Calculated properties

La2YScP4 (space group P2/m)
functional: r2SCAN
DOS at the Fermi level: 0.068 per eV per atom